Calculated properties

Cu (Fm-3m), Ti-S pair (Ti on Cu's site and S on Cu's site), 108-site supercell, 3.35 Å apart, on lattice sites 3.57 Å apart, sharing 4 host neighbours by r²SCAN (remark: this method missed its lab check on indium's pairs in Cu and Ag) => E<sub>b</sub> (positive if bound) -0.147 eV
Al (Fm-3m), F-N complex (off-center substitutional F at the Al site, interstitial N), 108-site cell, d(F–N) = 2.69 Å, 1 host neighbor in common, CN(F–Al) = 3, CN(N–Al) = 4 by r²SCAN (remark: not checked against measurements; may include binding to the vacancy beside F; the interaction reaches far, so further shells and periodic images may matter) => E<sub>b</sub> (positive if bound) 0.383 eV